LC-ωPBE-D3(BJ)/SMD//B3LYP-D4 predicts that the conversion of HF and SiH(OH)(GeH$_{3}$)$_{2}$ to SiHF(GeH$_{3}$)$_{2}$ and H$_{2}$O in an aqueous medium (un-ionized molecules at 1 M in pure water, without explicit solvation) (remark: checked against only a few measurements; the continuum hydrates HF too weakly) has a free-energy change ΔG from reactants to products at 25 °C of -31.3 kJ/mol.

PBEsol at r2SCAN's lattice predicts that a hydrogen–germanium defect pair (H$_{i}$–Ge$_{Al}$) in 2H-AlN (charge 0, Cs symmetry, local vibrational mode: the 2nd highest of 3) has a harmonic frequency of 1558 cm⁻¹.

r2SCAN+rVV10 predicts that Ag_4 adsorbed on the (2×1) O/Mo(110) surface with 0.50 ML O in triply coordinated sites (without surface reaction) (remark: this method missed its lab check; a larger cell may hold a lower, longer shape) has a flat-lying to heaped or upright conversion energy of 0.09 eV.

DFT (r2SCAN) gives a tin–oxygen defect pair (SnGa–OAs) in zinc-blende GaAs (F$\bar{4}$3m) (defect charge 0, point group C3v) an average O–Ga bond length (3 bonds of the defect O, 64-site supercell, single k-point) of 2.003 Å and a total spin magnetic moment of 0 Bohr magnetons.

DFT (r2SCAN) gives an oxygen–hydrogen defect pair (O$_{i}$–H$_{i}$) in o-HfO$_{2}$ (Pca2$_{1}$) (charge -1, at a 3-fold site of O, C1 symmetry, atom: the defect's H, with 1 O and 2 Hf as neighbours) a largest principal self-force constant with all other atoms frozen of 37.6 eV/Å², a middle eigenvalue of the on-site force-constant matrix with all other atoms held fixed of 4.37 eV/Å², a smallest eigenvalue of the on-site force-constant matrix with all other atoms held fixed of 2.85 eV/Å² and a harmonic ZPE(H) − ZPE(D) of 91 meV.

HSE06 on r2SCAN geometries predicts that an O atom (bonded to 3 Ga; 3.50 Å from the defect) at interstitial H (charge +1; as a hydroxyl; nearest metals Ga at 2.4 Å, Zn at 2.6 Å, Ga at 2.6 Å, Zn at 3.1 Å and Ga at 3.1 Å) in amorphous Ga-Zn-O with Ga:Zn = 5:1 (remark: such values missed their lab check; a learned potential made the glass; includes a lasting rearrangement of the glass) has a ¹⁷O quadrupolar coupling constant C_Q of 6.04 MHz.

rev-vdW-DF2 gives adsorbed BH$_{3}$ on Pt(111) (remark: this method missed its lab check on binding energies) a free energy of adsorption with harmonic vibrational contributions at 200 °C and 10 Pa of -1.26 eV, a free energy of adsorption with harmonic vibrational contributions at 300 °C and 10 Pa of -1.01 eV and a free energy of adsorption with harmonic vibrational contributions at 400 °C and 10 Pa of -0.77 eV.

r2SCAN molecular dynamics predicts that the recoil ejection of Cl from the surface of rearranged form of amorphous Al2O3 with OH, then modified (added HCl: 3.6 per nm²) (kick along the outward normal to the Cl atom, which has no covalent bonds to the surface and is outermost, 1.11 nm² cell at 0 K, one trajectory after a recoil of 6.957 eV) (remark: a learned potential made the glass) has a Cl kinetic energy perpendicular to the surface at 68.68 fs of 3.08 eV, a Cl kinetic energy perpendicular to the surface at 82.18 fs of 2.70 eV and a Cl kinetic energy perpendicular to the surface at 95.68 fs of 2.43 eV.

DFT (r2SCAN) gives interstitial H near the interface of nitrided SiO2 on Si0.75Ge0.25(110) strained to Si (d = 9.5 Å from interface 1 into Si$_{0.75}$Ge$_{0.25}$, q = +1: 2 Si neighbours, q = -1: 1 Si neighbours) (remark: one site in one model; shallow levels aren't counted) a thermodynamically stable charge state for E$_{F}$ at the Si$_{0.75}$Ge$_{0.25}$ valence band maximum of 1 e and a stable charge q at the Si$_{0.75}$Ge$_{0.25}$ conduction-band edge Fermi level position of -1 e.

rev-vdW-DF2 gives COOH adsorbed on C$_{2}$H$_{5}$-precovered Ru(0001) with 4.9 C$_{2}$H$_{5}$ per nm² (A = 1.02 nm²) (remark: this method missed its lab check on clean surfaces; the layer has a lower arrangement that the search missed; the search may have missed a lower arrangement of the layer) an energy of formation from H$_{2}$O(g), CH$_{4}$(g) and H$_{2}$(g) of 1.03 eV and a change in E$_{ads}$ with respect to the pristine surface (positive = less strongly bound) of 0.01 eV.

rev-vdW-DF2//r2SCAN+rVV10 gives the etch step (*Ge)GeBr3 + Br(g) → *Ge• + GeBr4(g) (Br• breaking the last Ge-Ge back bond; once the site has reacted with 2 HBr) on Ge(111):H with one H per top Ge (cell area 1.25 nm²) (remark: not checked against measurements; its electronic state is in doubt) an E$_{des}$ of the gaseous product of 0.40 eV.

rev-vdW-DF2//r2SCAN+rVV10 gives the reaction HCl(g) → HCl(surface, split or whole) on initially bare anatase TiO2(001), after adsorbing 5.5 HCl per nm² (1.28 nm² cell) (remark: not checked against measurements; a rebuilt layer, which a real surface needn't reach; the starting surface has a lower form) a coverage-averaged reaction energy, 0 → this coverage of -1.33 eV and a mean energy of reaction for raising the coverage from 3.1 per nm² to this value of -0.81 eV.